Calculations on neutral V_Sr (site 2 of 2) in orthorhombic Sr4HfCoO8 (space group Cmmm) (28-atom cell, from the pure elements) with DFT-HSE06 yield an energy of formation of 9.3 eV.
With BEEF-vdW, we obtain for neutral W_Ta in tetragonal TaW2Mo4 (space group I4mm) (35-atom cell, from the pure elements) (remark: doubtful: it includes the strain energy of another functional's geometry) an energy of formation of 0.4 eV.
With BEEF-vdW, we obtain for neutral Vac_Hf (next to 3 Hf, 1 Nb and 12 V) in monoclinic Hf3NbV8 (space group Cm) (36-atom cell, from the pure elements) (remark: doubtful: it includes the strain energy of another functional's geometry) an energy of formation of 4.0 eV.
With DFT-PBEsol, we obtain for neutral V_Nb in tetragonal NbAuAl (space group I4mm) (27-atom cell, from the pure elements) an energy of formation of 1.6 eV.
Calculations on neutral Mn_Co (next to 4 B, 7 Co and 4 Mn) in orthorhombic MnCo3B2 (space group Fmm2) (36-atom cell, from the pure elements) with DFT-HSE06 (remark: doubtful: it includes the strain energy of another functional's geometry) yield an energy of formation of 0.6 eV.
With DFT-r2SCAN, we obtain for neutral Sr_i in tetragonal Sr8Sb5S (space group I-4) (28-atom cell, from the pure elements) an energy of formation of -0.2 eV.
Calculations on neutral V_Zr (site 1 of 2) in tetragonal Zr3In (space group I4/mmm) (36-atom cell, Zr-rich) with DFT-PBEsol yield an energy of formation of 2.1 eV.
With DFT-HSE06, we obtain for neutral Zn_As in tetragonal ZnAs2 (space group I4122) (24-atom cell, Zn-rich) (remark: doubtful: it includes the strain energy of another functional's geometry) an energy of formation of 1.9 eV.
With SevenNet-0 (machine-learned potential), we obtain for neutral V_Bi in tetragonal TiPd6Bi (space group P4/mmm) (32-atom cell, from the pure elements) an energy of formation of 1.6 eV.
Calculations on neutral V_Mg in orthorhombic Mg2Zn5Te7 (space group Imm2) (28-atom cell, from the pure elements) with SevenNet-0+D3(BJ) (machine-learned potential) yield an energy of formation of 2.5 eV.
With PET-OMAD-S+D3(BJ) (machine-learned potential), we obtain for neutral V_Se in a sheet of Hf2SnSe6 (36-atom cell, from the pure elements) an energy of formation of 1.4 eV.
With PET-OMAD-S (machine-learned potential), we obtain for neutral V_Zn in tetragonal CaPt2ZnSi (space group P4/nmm) (30-atom cell, from the pure elements) an energy of formation of 1.4 eV.